First-principles data

rev-vdW-DF2 run on subsurface S interstitial in NiSi(111) (Ni/Si termination), axes b < a < c, 1.3 S atoms/nm², most stable site up to 2.15 Å deep (remark: a whole plane shifted sideways, so it may depend on the slab's size; metastable, as a structure with a displaced host atom lies over 1 eV lower) finished: maximum host-atom displacement Δr_max = 1.03 Å, E_strain(host) = 3.36 eV